compound & case & theory & remark & ¹¹⁵In C_Q [MHz] \\
\hline
amorphous InGaZnO$_4$ with a low mass density of 5.24 g cm⁻³ & In atom (bonded to 5 O at 2.03 to 2.35 Å), pristine, quenched model 2 & r2SCAN with semicore states & such values missed their lab check, which had only other elements; a learned potential made the glass & -255 \\